First-principles data

At the r²SCAN+U level, orthorhombic CeMoNaO₄ (#74) shows a hole eff. mass (c direction) of 4.1 m_e, a b-axis hole mass m_h,b of 6.3 m_e and a hole effective mass along a of 9.8 m_e.
According to DFT (r2SCAN), monoclinic K₂Re₃S₆ (#15) has a b-axis hole mass m_h,b of 0.87 m_e, a hole eff. mass (c direction) of 1.5 m_e and a hole effective mass perpendicular to the bc plane of 7.7 m_e.
At the DFT (r2SCAN) level, triclinic BaF₆Nb (#2) shows a m_h* at 7° from [11̄1] of 25 m_e.
According to r²SCAN+U, rhombohedral La₇Mo₇O₃₀ (#148) has a hole eff. mass (c direction) of 19 m_e.
At the r²SCAN+rVV10 level, triclinic Cl₈H₅N₆O₂P₅ (#2) shows a m_h* at 5° from [11̄1̄] of 36 m_e.
According to r²SCAN+U, MnAsO4 (Cc) has a hole effective mass at 11° from the normal to the ab plane of 1.3 m_e, a b-axis hole mass m_h,b of 3.5 m_e and an effective hole mass along a direction 11° from the a axis of 6.4 m_e.
At the r²SCAN+rVV10 level, tetragonal BrCaCl₂Rb (#99) shows a hole effective mass in the ab plane of 3.7 m_e and a hole eff. mass (c direction) of 1.1 m_e.
According to r²SCAN+rVV10, PuP2S6 (P42/m) has a hole effective mass in the ab plane of 3.2 m_e and a hole eff. mass (c direction) of 4.9 m_e.
At the DFT (r2SCAN) level, rhombohedral O₈Pb₃V₂ (#166) shows a hole effective mass in the ab plane of 1.6 m_e and a hole eff. mass (c direction) of 3.4 m_e.
At the DFT (r2SCAN) level, monoclinic O₁₂P₂SeTi₂ (#9) shows a hole eff. mass (c direction) of 2.7 m_e and a b-axis hole mass m_h,b of 7.0 m_e.
According to r²SCAN+rVV10, monoclinic C₈H₅F (#4) has a m_h* at 8° from [101] of 8.4 m_e, a b-axis hole mass m_h,b of 20 m_e and a m_h* at 10° from [101̄] of 31 m_e.
At the r²SCAN+U level, orthorhombic CdCrGaO₄ (#74) shows a b-axis hole mass m_h,b of 2.2 m_e and a hole effective mass along a of 2.5 m_e.
At the r²SCAN+U level, tetragonal CaCdF₈U (#119) shows a hole effective mass in the ab plane of 18 m_e.
According to DFT (r2SCAN), triclinic GdLiP₂S₆ (#2) has a m_h* at 16° from [110] of 1.2 m_e, a m_h* at 9° from [11̄0] of 2.6 m_e and an effective hole mass along a direction tilted 12° from the c axis of 7.1 m_e.
According to DFT (r2SCAN), monoclinic O₁₂Sc₂Se₄Zn (#7) has an effective hole mass along a direction tilted 3° from the c axis of 12 m_e, a b-axis hole mass m_h,b of 28 m_e and a valence-band hole effective mass at an angle of 3° to the reciprocal axis a* of 45 m_e.
According to DFT (r2SCAN), monoclinic Ag₂Cu₂NpS₄ (#12) has a b-axis hole mass m_h,b of 0.31 m_e, a hole eff. mass (c direction) of 1.8 m_e and a hole effective mass perpendicular to the bc plane of 3.7 m_e.
At the r²SCAN+rVV10 level, rhombohedral PuSe₂Tl (#166) shows a hole effective mass in the ab plane of 0.44 m_e.
At the r²SCAN+rVV10 level, rhombohedral AuCa₂P (#166) shows a hole effective mass in the ab plane of 2.8 m_e and a hole eff. mass (c direction) of 1.7 m_e.
At the DFT (r2SCAN) level, Gd2Ge2O7 (P1) shows an effective hole mass along a direction tilted 13° from the c axis of 4.3 m_e, a hole effective mass at 9° from the normal to the ac plane of 8.3 m_e and an effective hole mass along a direction 10° from the a axis of 19 m_e.
At the r²SCAN+rVV10 level, monoclinic Al₂Cl₈Hg (#15) shows an effective hole mass along a direction 18° from the a axis of 4.6 m_e, a b-axis hole mass m_h,b of 5.5 m_e and a hole effective mass at 18° from the normal to the ab plane of 7.9 m_e.
At the DFT (r2SCAN) level, orthorhombic BaMgO₃Zn (#63) shows a hole eff. mass (c direction) of 0.56 m_e and a hole effective mass along a of 2.9 m_e.
At the DFT (r2SCAN) level, Tl2BeF4 (Pnma) shows a b-axis hole mass m_h,b of 7.5 m_e, a hole eff. mass (c direction) of 8.5 m_e and a hole effective mass along a of 9.0 m_e.
At the DFT (r2SCAN) level, tetragonal BaFS₂Sb (#129) shows a hole effective mass in the ab plane of 0.096 m_e and a hole eff. mass (c direction) of 21 m_e.
At the r²SCAN+rVV10 level, rhombohedral Cl₆IrRb (#166) shows a hole effective mass in the ab plane of 42 m_e and a hole eff. mass (c direction) of 24 m_e.